Computed values

## SrZrSb (space group I4/mmm), +2.4% biaxial strain in the (001) plane
r²SCAN results
strain perpendicular to the (001) plane: -2.027 %

## Sn4S2OSe3Te2 (space group Pm), +2.4% biaxial strain in the (001) plane
r2SCAN+rVV10 results
strain perpendicular to the (001) plane: -2.222 %

## Ti4CoCu8Al3 (space group P4/mmm), -1.6% biaxial strain in the (001) plane
GGA-PBEsol results
strain perpendicular to the (001) plane: 2.507 %

## MnRh2In intermetallic (space group P4/mmm), +1% biaxial strain in the (001) plane
r²SCAN results
strain perpendicular to the (001) plane: -0.993 %

## Cr5Ir (space group P4/mmm), -1.5% biaxial strain in the (001) plane
GGA-PBEsol results
strain perpendicular to the (001) plane: 1.612 %

## stannite ZnAg2SiSe4, -1% biaxial strain in the (001) plane
HSE results
strain perpendicular to the (001) plane: 1.120 %

## PdNiSn2 intermetallic (space group P4mm), +1.5% biaxial strain in the (001) plane
r²SCAN results
strain perpendicular to the (001) plane: -0.795 %

## FePt4Zn intermetallic (space group P4/mmm), -1.5% biaxial strain in the (001) plane
GGA-PBEsol results
strain perpendicular to the (001) plane: 1.806 %